DFT results

amorphous In-Ga-Zn oxide (In:Ga:Zn = 2:2:1), H atom (of a hydroxyl; nearest O at 0.988 and 1.80 Å; its O has Zn at 2.08 Å (which has 4 O), Zn at 2.08 Å (5 O), In at 2.18 Å (5 O)) at interstitial H (charge +1; as a hydroxyl; nearest metals Zn at 2.5 Å, Zn at 2.6 Å, Ga at 2.7 Å, In at 2.7 Å and In at 2.9 Å) by HSE06 on r2SCAN geometries (remark: such values missed their lab check, which had only other elements; a learned potential made the glass) -> ²H C_Q 0.227 MHz, electric-field-gradient (EFG) asymmetry η 0.04
gas-phase reaction ZnHBr → ZnH + Br by a collision-limit estimate on r2SCAN-D4//PBE0-D3(BJ) (remark: not checked against measurements) -> upper bound on log10(k∞/s⁻¹) at 200 °C -27.6, upper bound on log10(k∞/s⁻¹) at 300 °C -20.0, upper bound on log10(k∞/s⁻¹) at 400 °C -14.7
H-transfer step from adsorbed MoHO₂I to the Mo(110) surface, MoHO₂I* → MoO₂I* + H* by RPBE//rev-vdW-DF2 (remark: this method puts whole depositions too far uphill; a bond is so stretched that an adsorbate may be little more than its pieces) -> reaction energy for separately adsorbed reactants and products -0.26 eV
surface reaction C₂H₆_ads → C₂H₅_ads + H_ads on CoSi₂(110), Co/Si termination by rev-vdW-DF2 (remark: this method missed its lab check) -> barrier height from the adsorbed reactant to the transition state 0.94 eV, TS energy vs. gas-phase reactant 0.68 eV
the reaction CH3CH* → CH2CH* + H* on Si-terminated PtSi(011) (axes b < a < c) by r2SCAN+rVV10//rev-vdW-DF2 (remark: the same calculation in rev-vdW-DF2 missed its lab check) -> barrier height from the adsorbed reactant to the transition state 0.37 eV
amorphous In-Ga-Zn oxide (In:Ga:Zn = 3:2:1), In atom (bonded to 6 O at 2.12 to 2.37 Å), defect-free, quenched sample 1 by r2SCAN with semicore states (remark: such values missed their lab check, which had only other elements; a learned potential made the glass) -> ¹¹⁵In quadrupolar coupling constant C_Q 311 MHz
free pair of neutral oxygen and tantalum atoms, lowest electronic state found, head-on collision, vs. center-of-mass energy by scalar-relativistic r2SCAN (remark: not checked against measurements) -> minimum internuclear distance at a collision energy of 300 eV 0.674 Å, minimum internuclear distance at a collision energy of 1000 eV 0.4752 Å, minimum internuclear distance at a collision energy of 3000 eV 0.3233 Å
hydrogenated amorphous silicon, with 10% H (modelled as H12Si108), reaction Si-Si + HF → Si-F + H-Si of one molecule with one Si-Si bond, at one 2.49 Å bond picked for a low transition state, with the attacked Si bonded to 4 Si, and the leaving Si to 4 Si at angles of 82°, 111° and 132° to the bond, with the molecule beside it, before it reacts by r2SCAN+rVV10 (remark: a learned potential made the glass) -> r(Si_attacked···Si_leaving) 2.54 Å, r(Si_attacked–F_molecule) 3.27 Å, separation between the incoming molecule's F and the transferred H 0.96 Å, leaving Si–transferred H separation 2.67 Å
amorphous oxide of In and Ga in the atomic ratio 1:5, O atom (bonded to 2 In and 2 Ga at 1.95 to 2.24 Å), defect-free quenched configuration #2 by r2SCAN with semicore states (remark: such values missed their lab check; a learned potential made the glass) -> ¹⁷O quadrupolar coupling constant C_Q 2.95 MHz
the gas-phase reaction Fe(PF3)3 → Fe(PF3)2 + PF3 by r2SCAN-D4//PBE0-D3(BJ) (remark: this method missed its lab check) -> BDE_298 177.1 kJ mol⁻¹
Si-substituted Pca2₁ HfO₂, 6.25% of cation sites, 0% biaxial strain relative to the polar phase's (001) plane, lowest-energy orientation for this phase, one Hf₃₀Si₂O₆₄ SQS cell by r2SCAN+rVV10 (remark: not checked against measurements) -> calculated energy band gap (counting any defect levels) 4.93 eV
clean (110) surface of tungsten, (cyclopentadienyl)tris(dimethylamido)hafnium adsorbed on a full inhibitor layer of hexafluoroacetylacetone (enol) (bound by Hhfac → C5HO2F6* + ½ H2; 2.0 per nm²), lateral cell area: 1.48 nm² by optB88-vdW//r2SCAN+rVV10 (remark: not checked against measurements) -> molecular E_ads, negative for exothermic adsorption -1.17 eV
monoclinic HfO₂ (space group No. 14), N interstitial (Nᵢ), charge -1, on the O site with 3 Hf at 2.04 to 2.14 Å, atom: Hf with 1 N at 2.09 Å and 7 O at 2.10 to 2.30 Å, 2.1 Å from the defect by PBEsol ΔSCF on r2SCAN geometries (remark: such values missed their lab check, which had only other elements; the frozen core may make Hf's shifts 10 to 20% too large) -> Hf 4f core-level binding energy shift from the defect-free crystal -0.52 eV
tetragonal (P42/nmc) Hf0.5Zr0.5O2 with Ge on 6.25% of the cation sites, clamped to the polar phase's (111) plane at -2% biaxial strain, in its own lowest orientation, one quasi-random Hf15Zr15Ge2O64 cell by PBEsol (remark: not checked against measurements; the tetragonal cell is distorted, and is tetragonal only on average) -> shortest pseudocubic lattice parameter 5.049 Å, intermediate axis length of the pseudocubic unit cell 5.055 Å, longest pseudocubic lattice parameter 5.200 Å
[Hg(OH)₃]⁻ in aqueous solution, T-shaped, singlet by ωB97M-V/SMD//B3LYP-D4 with no outer waters -> HOMO eigenvalue -9.075 eV, LUMO energy (may be a diffuse state) 0.572 eV, implicit solvation energy -334.2 kJ mol⁻¹, dipole moment about the center of mass 11.16 D
HfCp2Cl2 adsorbed on amorphous SiO2 with 4.1 OH per nm², associative (non-dissociative) adsorption at 0.69 nm⁻² by r2SCAN+rVV10 (remark: this method missed its lab check; one small patch, and a learned potential made the glass; the surface is metastable, as it has a lower form) -> adsorption energy, defined as E(adsorbate/surface) − E(surface) − E(free adsorbate) -1.27 eV
the reaction SiH3N(CH3)2* → SiH2N(CH3)2* + H* on Si-terminated MnP-type RhSi(011) (axes b < a < c) by RPBE//rev-vdW-DF2 (remark: not checked against measurements) -> reaction energy for separately adsorbed reactants and products -0.83 eV
(-111) crystal plane of beta-phase ZrF₄, as a surface, reaction Zr* + F* + HCOOH(g) → Zr(HCOO)* + HF(g) at a top Zr atom (originally bonded to 6 F), lateral cell area of 1.80 nm² by r2SCAN+rVV10 (remark: not checked against measurements) -> reaction energy of ligand uptake 0.06 eV
diamond cubic Si, substitutional Sb atom (Sb_Si), defect charge +1, concentration 1e20 cm⁻³, carrier-phonon scattering not included by r2SCAN + T-matrix and Boltzmann transport (remark: this method missed its lab check on dopants that give free carriers) -> avg. phonon-defect scattering rate (ΔIFC only, f = 1 THz) 0.0031 ns⁻¹, avg. phonon-defect scattering rate (ΔIFC only, f = 1.5 THz) 0.019 ns⁻¹, avg. phonon-defect scattering rate (ΔIFC only, f = 2 THz) 0.079 ns⁻¹, avg. phonon-defect scattering rate (ΔIFC only, f = 3 THz) 1.1 ns⁻¹, avg. phonon-defect scattering rate (ΔIFC only, f = 4 THz) 12 ns⁻¹, avg. phonon-defect scattering rate (ΔIFC only, f = 6 THz) 11 ns⁻¹
amorphous oxide of Ga and Zn in the atomic ratio 5:1, Ga atom (neighbours O at 1.81, 1.84, 1.86 and 1.94 Å; nearest metal Ga at 3.06 Å; 3.1 Å from the defect) at an O vacancy (charge +1; the missing O was bonded to 2 Ga and 2 Zn; nearest metals Ga at 2.0 Å, Ga at 2.1 Å, Zn at 2.5 Å, Zn at 2.7 Å and Ga at 3.1 Å) by LAK on r2SCAN geometries (remark: not checked against measurements; a learned potential made the glass; the isotropic part lacks core polarization; this form is never the stable one in HSE06) -> ⁶⁹Ga Fermi-contact hyperfine constant 123 MHz, smallest-magnitude principal value of the ⁶⁹Ga hyperfine tensor 120 MHz, ⁶⁹Ga HFC tensor principal value of intermediate magnitude 120 MHz, ⁶⁹Ga HFC tensor principal value of greatest magnitude 128 MHz
fluorinated β-Ga2O3(010), with 11.6 F per nm², reaction Ga* + 3 F* + 2 H2(g) → Ga vacancy + GaH2F(g) + 2 HF(g) at a top Ga atom (originally bonded to 3 F and 2 O), 1.37 nm² cell by RPBE//r2SCAN+rVV10 (remark: r2SCAN+rVV10 missed its lab check on which materials etch; the surface is metastable, as it has a lower form) -> overall ΔE per removed atom 3.05 eV
Ta₃Al₂C (space group No. 213), geometry optimized at the r²SCAN level by LAK + Boltzmann transport with a constant mean free path (remark: not checked against measurements) -> three-axis-averaged transverse orbital Δρ/ρ(0) at Bℓ = 100 T nm (ℓ the mean free path) 4.3 %, three-axis-averaged transverse orbital Δρ/ρ(0) at Bℓ = 1000 T nm (ℓ the mean free path) 150 %, longitudinal Lorentz-force magnetoresistance Δρ/ρ0 (three-axis mean, B × mean free path = 100 T nm) 1.6 %, longitudinal Lorentz-force magnetoresistance Δρ/ρ0 (three-axis mean, B × mean free path = 1000 T nm) 22 %
cubic diamond (C), substitutional Sb atom (Sb_C), spin-polarized, total moment 0 μB at charge state +1 and 1 μB at charge state 0 by DD-r2SCAN (remark: such values missed their lab check) -> emission bandwidth at 0 K for electron capture by a center of charge +1 0.07 eV, emission bandwidth at 0 K for hole capture by a center of charge 0 0.27 eV
aqueous reaction H4F2O3Si3 (SMILES F[Si]1(F)O[SiH2]O[SiH2]O1) + H3PO4 → SiF2(OP(O)(OH)2)(OSiH2OSiH2OH), pure water as a continuum only, non-dissociated solutes at 1 mol/L by DLPNO-CCSD(T)/CBS//B3LYP-D4 plus ωB97M-V/SMD solvation (remark: checked against only a few measurements) -> Gibbs free energy change for the reaction at 25 °C 15.5 kJ mol⁻¹
transfer of the cyclo[C(CHCH₃)CHCHCHCH] ligand from Ir(cyclo[C(CHCH₃)CHCHCHCH])(chd)* to the Ir(111) surface, leaving Ir(chd)*, chd: 1,3-cyclohexadiene by harmonic transition-state theory on r2SCAN+rVV10//rev-vdW-DF2 (remark: the same calculation in rev-vdW-DF2 missed its lab check on barriers) -> decadic logarithm of the forward rate coefficient in s⁻¹ at 200 °C 7.5, decadic logarithm of the forward rate coefficient in s⁻¹ at 300 °C 8.7, decadic logarithm of the forward rate coefficient in s⁻¹ at 400 °C 9.5, common logarithm of the rate constant of the back reaction in s⁻¹ per site, at 300 °C and unit coverages 3.0
monolayer of MoS2, one impact of a neutral 5 eV H atom, incident along the normal, on a line that passes 1.44 Å from S at the top and 1.89 Å from S at the top, slab at 0 K, at the moment of the greatest force on the projectile by r2SCAN molecular dynamics (remark: one trajectory, not a mean) -> force experienced by the projectile 3.3 eV/Å, instantaneous distance of the projectile from the nearest molybdenum atom 1.54 Å, depth z of the projectile (z = 0 at the topmost host atom, z > 0 below) 1.11 Å, kinetic energy (KE) of the impinging particle 4.52 eV
La-substituted wurtzite Al₀.₈₃Sc₀.₁₇N (4.17% cation-site substitution), stress-free, Al₃₈Sc₈La₂N₄₈ SQS supercell, one configuration by HSE06 (remark: not checked against measurements) -> cell parameter a 3.215 Å, cell parameter c 5.063 Å
H* transfer to an acac ligand of Ru(acac)2* giving Ru(acac)* + Hacac* on Ru(0001), Hacac: acetylacetone (enol), acac: acetylacetonate by r2SCAN+rVV10//rev-vdW-DF2 (remark: the same calculation in rev-vdW-DF2 missed its lab check; the saddle is only one stage's, and another may be higher; DFT didn't follow the whole path) -> reaction barrier referenced to the separately adsorbed reactants 2.18 eV
amorphous mixed oxide of indium, gallium and zinc in the atomic proportions 4:1:1, In atom (bonded to 6 O at 2.06 to 2.41 Å), defect-free quenched configuration #1 by HSE06 on r2SCAN geometries (remark: such values missed their lab check, which had only other elements; a learned potential made the glass) -> ¹¹⁵In quadrupolar coupling constant C_Q 334 MHz
Al (space group No. 225), B-steps, running along a close-packed direction with triangular microfacets, on the (111) surface, single-layer height, without reconstruction by LDA on rescaled PBEsol geometries (remark: not checked against measurements; not resolved from the numerical error) -> prefactor A of the repulsive energy per unit length A/w² between steps a distance w apart -200 meV Å
gallium-doped ZrO₂, monoclinic P21/c polymorph, 6.25% cation-site substitution, 1.56% of O sites vacant as compensation, +1% biaxial strain relative to the polar phase's (111) plane, lowest-energy orientation for this phase, one Zr₃₀Ga₂O₆₃ SQS cell by r2SCAN+rVV10 -> Bader charge of Ga (average) 1.99 e, Bader charge of Zr (average) 2.68 e, Bader charge of O (average) -1.34 e
amorphous mixed oxide of indium, gallium and zinc in the atomic proportions 1:1:2, H atom (of a hydroxyl; nearest O at 0.972 and 2.28 Å; its O has Zn at 2.05 Å (which has 5 O), In at 2.24 Å (6 O), Zn at 2.24 Å (4 O)) at interstitial H (charge -1; as a hydroxyl; nearest metals Zn at 2.5 Å, In at 2.6 Å, Zn at 2.6 Å, Zn at 2.9 Å and Zn at 3.0 Å) by LAK on r2SCAN geometries (remark: such values missed their lab check, which had only other elements; a learned potential made the glass; it may ionize in a larger cell; metals trap two of the electrons, and in HSE06 such forms are almost never as stable as charge +1; includes a lasting rearrangement of the glass) -> ²H C_Q 0.288 MHz, electric-field-gradient (EFG) asymmetry η 0.01